When an excess oxygen atom in a-W2C (in one cell, at the most stable site, with nearby atoms W 2.07, W 2.08, W 2.12, W 2.14, W 2.19 Å away, without zero-point energy) is calculated with PBEsol on rescaled r²SCAN geometries (remark: not checked against measurements; a learned potential made the glass), the energy of solution per solute atom at the most favorable site with respect to gas-phase triplet O2 is -2.05 eV.

When an excess oxygen atom in a-Ir45Ta55 (single structural model, most stable position, neighboring tantalum atoms at 2.05, 2.07, 2.08 and 2.10 Å, no zero-point correction) is calculated with RPBE on rescaled r²SCAN geometries (remark: not checked against measurements; a learned potential made the glass), the energy of solution per solute atom at the most favorable site with respect to gas-phase triplet O2 is -2.77 eV.

When an excess boron atom in a-Ta2N (in one cell, at the most stable site, with nearby atoms Ta 2.30, Ta 2.33, Ta 2.36, Ta 2.43, Ta 2.44, Ta 2.47, Ta 2.49 Å away, without zero-point energy) is calculated with RPBE on rescaled r²SCAN geometries (remark: not checked against measurements; a learned potential made the glass), the solution energy at the most stable site (per atom, from α-rhombohedral B) is -1.47 eV.

When an excess hydrogen atom in a-Ta4N5 (in one cell, at the most stable site, with nearby atoms N 1.03, N 1.99, Ta 2.63 Å away, without zero-point energy) is calculated with r²SCAN (remark: not checked against measurements; a learned potential made the glass), the solution energy E_sol at the lowest-energy site (per atom, referenced to H2 gas) is -0.32 eV.

We ran r²SCAN on an excess chlorine atom in a-WN (avg. over cells, w/o ZPE) (remark: not checked against measurements; a most stable site has a host atom moved to another place, and a lower one may have been missed; the glass itself settled at a site, which makes this unsure; a learned potential made the glass) and found that its solution energy E_sol at the lowest-energy site (per atom, referenced to Cl2 gas) is -0.06 eV.

When an excess fluorine atom in a-Ti35Al15N50 (avg. over cells, w/o ZPE) is calculated with PBEsol on rescaled r²SCAN geometries (remark: not checked against measurements; a most stable site has a host atom moved to another place, and a lower one may have been missed; a learned potential made the glass), the solution energy E_sol at the lowest-energy site (per atom, referenced to F2 gas) is -4.66 eV.

We ran RPBE on rescaled r²SCAN geometries on an excess nitrogen atom in a-WSi2 (in one cell, at the most stable site, with nearby atoms Si 1.78, Si 1.80, Si 1.81, W 2.24 Å away, without zero-point energy) (remark: not checked against measurements; a learned potential made the glass) and found that its solution energy E_sol at the lowest-energy site (per atom, referenced to N2 gas) is -0.07 eV.

When an excess hydrogen atom in a-Mo2C (in one cell, at the most stable site, with nearby atoms Mo 1.97, Mo 2.01, Mo 2.07, Mo 2.07, Mo 2.08, Mo 2.14 Å away, without zero-point energy) is calculated with RPBE on rescaled r²SCAN geometries (remark: not checked against measurements; a learned potential made the glass), the solution energy E_sol at the lowest-energy site (per atom, referenced to H2 gas) is -0.03 eV.

We ran r²SCAN on an excess hydrogen atom in a-Cu50Zr50 (single structural model, most stable position, neighboring zirconium atoms at 2.03, 2.06, 2.08 and 2.09 Å, no zero-point correction) (remark: this method missed its lab check on diffusion barriers; a learned potential made the glass) and found that its solution energy E_sol at the lowest-energy site (per atom, referenced to H2 gas) is -0.89 eV.

When an extra C atom in amorphous Ti42Si8N50 (mean over cells, without zero-point energy) is calculated with RPBE on rescaled r²SCAN geometries (remark: not checked against measurements; a site's energy may be too low, if the glass itself settled; a learned potential made the glass), the solution energy at the most stable site (per atom, from diamond) is -0.31 eV.

When an excess oxygen atom in a-Ru50Ta50 (in one cell, at the most stable site, with nearby atoms Ta 2.10, Ta 2.11, Ta 2.11, Ta 2.12, Ru 2.39 Å away, without zero-point energy) is calculated with r²SCAN (remark: not checked against measurements; a learned potential made the glass), the energy of solution per solute atom at the most favorable site with respect to gas-phase triplet O2 is -3.40 eV.

We ran r²SCAN on an excess nitrogen atom in a-Ti37Al27C36 (in one cell, at the most stable site, with nearby atoms Al 1.92, Al 1.93, Ti 2.13, Ti 2.15, Ti 2.20 Å away, without zero-point energy) (remark: not checked against measurements; a learned potential made the glass) and found that its solution energy E_sol at the lowest-energy site (per atom, referenced to N2 gas) is -1.77 eV.

We ran RPBE on rescaled r²SCAN geometries on an excess nitrogen atom in a-TiSi (in one cell, at the most stable site, with nearby atoms Si 1.80, Ti 2.06, Ti 2.07, Ti 2.19, Ti 2.19, Ti 2.35 Å away, without zero-point energy) (remark: not checked against measurements; a learned potential made the glass) and found that its solution energy E_sol at the lowest-energy site (per atom, referenced to N2 gas) is -1.66 eV.

We ran r²SCAN on an excess oxygen atom in a-Mo2C (in one cell, at the most stable site, with nearby atoms Mo 2.05, Mo 2.05, Mo 2.06, Mo 2.06, Mo 2.25 Å away, without zero-point energy) (remark: not checked against measurements; a learned potential made the glass) and found that its energy of solution per solute atom at the most favorable site with respect to gas-phase triplet O2 is -2.42 eV.

We ran r²SCAN on an excess oxygen atom in a-Ru70Ta30 (in one cell, at the most stable site, with nearby atoms Ta 2.06, Ta 2.07, Ta 2.13, Ru 2.14, Ru 2.23 Å away, without zero-point energy) (remark: not checked against measurements; a learned potential made the glass) and found that its energy of solution per solute atom at the most favorable site with respect to gas-phase triplet O2 is -2.43 eV.

When an excess fluorine atom in a-Ta4N5 (single structural model, most stable position, neighboring tantalum atoms at 2.09, 2.25 and 2.40 Å, no zero-point correction) is calculated with PBEsol on rescaled r²SCAN geometries (remark: not checked against measurements; a most stable site has a host atom moved to another place, and a lower one may have been missed; a learned potential made the glass), the solution energy E_sol at the lowest-energy site (per atom, referenced to F2 gas) is -4.22 eV.